Calculated properties

gas-phase dissociation Zr(CH2Ph)Cl3⁺ (rearranged) → Zr(CH2Ph)Cl2⁺ (rearranged) + Cl / ωB97M-V//ωB97X-D3(BJ) (remark: not checked against measurements) / dissociation energy at 0 K 3.07 eV
niobium monoarsenide (NbAs) (space group I41md, tetragonal), unsupported (100) film with a thickness of 0.69 nm, made, 4 ML thick / PBEsol + non-self-consistent spin-orbit coupling on rescaled r2SCAN geometries (remark: a slightly lower magnetic state may exist) / Fermi-level DOS per atom 0.877 states/(eV atom)
isolated neutral Zn–Pd diatomic system, putative electronic ground state / scalar-relativistic r2SCAN / highest occupied molecular orbital energy at a separation of 2.2 Å -4.70 eV
slab model of the monoclinic HfO2 (001) surface (P21/c, free-standing, 6 cation layers), surface cell: 1 × 2, adsorbates: none / HSE06 on r2SCAN+rVV10 geometries (remark: not checked against measurements) / specific surface energy (mean of both faces) 1.50 J/m² / energy difference E − E_m (m: bulk monoclinic P21/c phase) 411.9 meV per cation / absolute electrostatic potential energy difference between the vacuum regions on either side of the slab 0.00 eV
atomic O on the Si-terminated MoSi2(112) surface (tetragonal phase) / RPBE//rev-vdW-DF2 (remark: the same calculation in rev-vdW-DF2 missed its lab check) / formation energy referenced to gas-phase H2O and H2 -0.46 eV
amorphous TiO2 with 4.1 OH/nm², inhibitor layer of 3-hexyne (bound by hexyne + H* → C6H11*), 1.46 nm² periodic slab, molecular surface concentration 0.7 nm⁻² / r2SCAN+rVV10 (remark: one patch of a glass that a learned potential made; sensitive to the site) / mean C–O bond distance between adsorbate and surface 1.36 Å / mean Q_Bader of a molecule's largest adsorbed fragment 0.69 e / μ_cell(inhibited) − μ_cell(uninhibited), positive for the positive end outward 0.12 e Å
isolated neutral Ge–Br diatomic system, different orbitals for different spins, lowest state found / scalar-relativistic r2SCAN / mean-square total spin ⟨S²⟩ at a distance of 1.2 Å 0.76 / mean-square total spin ⟨S²⟩ at a distance of 1.3 Å 0.76 / mean-square total spin ⟨S²⟩ at a distance of 1.4 Å 0.76 / mean-square total spin ⟨S²⟩ at a distance of 1.5 Å 0.76 / mean-square total spin ⟨S²⟩ at a distance of 1.6 Å 0.76 / mean-square total spin ⟨S²⟩ at a distance of 1.8 Å 0.76
InGaZnO4 (amorphous, low density, 4.75 g/cm³), Zn atom (bonded to 4 O; 3.87 Å from the defect) at an O vacancy holding one H (charge -1; as H on metal; the missing O was bonded to 2 In and 1 Ga; nearest metals Ga at 1.8 Å, In at 2.2 Å, Zn at 2.7 Å, Ga at 3.0 Å and In at 3.2 Å) / LAK on r2SCAN geometries (remark: such values missed their lab check; a learned potential made the glass; it may ionize in a larger cell; metals trap two of the electrons, and in HSE06 such forms are almost never as stable as charge +1) / electric quadrupole interaction constant C_Q(⁶⁷Zn) 16.6 MHz
gaseous TMCTS⁺, doublet, cation of: 2,4,6,8-tetramethylcyclotetrasiloxane / ωB97X-D3(BJ) / lowest CH3 Hirshfeld group charge -0.01 e / highest net charge on an individual CH3 group from Hirshfeld population analysis 0.32 e / lowest SiH Hirshfeld group charge 0.44 e / highest net charge on an individual SiH group from Hirshfeld population analysis 0.64 e / minimum Hirshfeld charge on a single O atom -0.34 e / maximum Hirshfeld partial charge among the O atoms -0.31 e
gaseous MnI(CO)5⁺, doublet, cation of: pentacarbonyliodomanganese / ωB97X-D3(BJ) / Mn–I interatomic distance 2.519 Å / minimum Mn–C distance between central atom and ligand 1.941 Å / longest Mn–C distance from the central atom to a ligand 1.949 Å / smallest C–Mn–C bond angle 87 degrees / max. bond angle C-Mn-C 175 degrees / C-Mn-I bond angle (min.) 87 degrees
CH3OH adsorbed on Mo(321) / rev-vdW-DF2 (remark: this method missed its lab check) / chemisorption or physisorption energy (negative if bound) -1.04 eV / formation energy taking CH4(g), H2O(g) and H2(g) as reference states 0.14 eV
solid CuCl2 (space group C2/m), etch reaction CuCl2(s) + 2 Hacac(g) → Cu(acac)2(g) + 2 HCl(g) / rev-vdW-DF2//r2SCAN+rVV10 (remark: only r2SCAN+rVV10 has a lab check's verdict) / overall reaction energy per removed atom 1.47 eV
amorphous SiO2 with 4.1 OH/nm², RuO4 adsorbed on a full inhibitor layer of HCOOH (bound by HCOOH + OH* → CHO2* + H2O; 4.1 per nm²), less one molecule per cell,, surface cell area 1.45 nm² / HSE06-D3(BJ)//r2SCAN+rVV10 (remark: not checked against measurements; one patch of a glass that a learned potential made; the slab has a lower form) / adsorption energy for molecular (undissociated) adsorption, negative if favorable -0.71 eV
TiN (100), bare, reaction Mo(PhEt)2 → C16H19Mo* + H* (by C-H scission, with the H going to the surface's N; Mo(PhEt)2 = bis(ethylbenzene)molybdenum), surface cell area 1.16 nm², p = 10 Pa / transition-state theory on rev-vdW-DF2//r2SCAN+rVV10 (remark: this method missed its lab check on sticking probabilities; a structure isn't fully relaxed; crowded by its periodic images; the product can fall back, so it assumes a further step that takes 1 s; with estimated vibrations) / log10(net TOF / s⁻¹) at 150 °C, without competing reactions -12.9 / log10(net TOF / s⁻¹) at 250 °C, without competing reactions -13.2 / log10(net TOF / s⁻¹) at 350 °C, without competing reactions -13.4 / log10(net TOF / s⁻¹) at 450 °C, without competing reactions -13.5
hydroxylated bixbyite In2O3(111) (3.4 bridging OH per nm²) with adsorbed HBr, coverage 0.56 per nm², reacted: split into Br (on In) and H (on O), 1 Br-H bond opened / rev-vdW-DF2//r2SCAN+rVV10 (remark: not checked against measurements; other products may be lower) / ΔE_ads, reactive, from the gas phase (exothermic < 0) -1.83 eV
Mn at the coincidence interface of Cu(111) with N-terminated wurtzite AlN(000-1), one solute atom per 0.72 nm², matched at 13:9 surface cells, rotated by 13.9°, AlN strained by -2.2% and -2.2% / RPBE (remark: the same calculation in r2SCAN missed its lab check; an idealized interface, with no sites tried inside the AlN; the fracture surfaces are metastable; the conductor would break within itself first) / change in Griffith work of interfacial separation per solute atom (Rice-Wang, negative if embrittling), solute on the copper fracture surface 0.55 eV
second transition state for hydrolysis of the Si–O bond in the SiO2 cluster model Si(OH)3-OSiH3 in water, 4 further explicit waters, in pure water, associative path; at this point: H transfer / ωB97M-V/SMD//B3LYP-D4 / Wiberg bond order between the central Si and the leaving O 0.42 / IAO charge on the central Si atom 1.87 e / IAO charge on the leaving O -0.90 e
an adatom of Se on free-standing monolayer 1T-HfSe2 / HSE06 hybrid DFT / ground-state charge for electron chemical potential at midgap 0.00 e / q of the only stable charge state 0.00 e
the aqueous cleavage of the Si-N bond of Si(OH)3-NHSiH3 (a cluster model of silicon nitride) by water (helped by H2PO4⁻), 3 further explicit waters, etchant at 1 mol/L, associative path / ωB97M-V/SMD//B3LYP-D4 (remark: this method missed its lab check; the change with temperature is unreliable; ωB97M-V's Si-N barriers are far below those from measured etch rates) / Gibbs free energy barrier at 80 °C (largest rise from the reactants or any preceding minimum) 66.4 kJ/mol / lg(k/s⁻¹) per bond from Eyring theory at 80 °C and c(etchant) = 1 mol/L 3.0 / Gibbs free energy barrier at 160 °C (largest rise from the reactants or any preceding minimum) 82.8 kJ/mol / lg(k/s⁻¹) per bond from Eyring theory at 160 °C and c(etchant) = 1 mol/L 3.0
gas-phase reaction [GaH2(OiPr)]2 → 2 GaH2(OiPr) / r2SCAN-D4//PBE0-D3(BJ) (remark: not checked against measurements) / ΔH_diss at 298 K 195.0 kJ/mol
gas-phase electron-impact dissociative ionization AlF(OH) + e⁻ → OH⁺ + AlF + 2e⁻ / CCSD(T)//ωB97X-D3(BJ) (remark: not checked against measurements) / thermochemical onset at 0 K 16.22 eV
gas-phase reaction CF2CCHCCF → CF2CCCCF + H / r2SCAN-D4//PBE0-D3(BJ) / reaction enthalpy at 298 K 308.5 kJ/mol
H-saturated Ge(100)-2×1 (two H per dimer, one on each Ge), band of the Ge-H stretch of GeH bonded to three Ge (one mode per cell) at the reacting site before the step Ge-H* + SiMe3(NMe2) → Ge-SiMe3* + HNMe2, 1.3 nm² surface cell / DFT (PBEsol) (remark: not checked against measurements; rough, from few k-points) / IR intensity per cell summed over both in-plane directions 38 km/mol
polarite (Pd2PbBi), crystal structure from r2SCAN, cell edges b, a, c in order of increasing length / r2SCAN with spin–orbit coupling + Boltzmann transport with a constant mean free path (remark: not checked against measurements) / transverse orbital magnetoresistance Δρ/ρ at Bλ = 100 T nm (averaged over three axes) 3.6 % / transverse orbital magnetoresistance Δρ/ρ at Bλ = 1000 T nm (averaged over three axes) 59 % / orbital Δρ/ρ (B ∥ I, three-axis average, Bℓ = 100 T nm) 1.5 % / orbital Δρ/ρ (B ∥ I, three-axis average, Bℓ = 1000 T nm) 20 %